First-principles data

Task: estimate the RPBE at r2SCAN's lattice result for the H_i–v_O pair in HfO2 (space group Pca2_1) (charge state -3, 3-fold coordinated O site, C1 symmetry) (remark: the structure may be metastable in r2SCAN).
Answer: mean separation of the defect's hydrogen atom from 2 neighbouring hafnium atoms 1.898 Å